TiNb2SiC4 (P3m1, no. 156), +4.5% shear strain between [1-100] and [0001] | PBEsol | computed band gap Eg 0.00 eV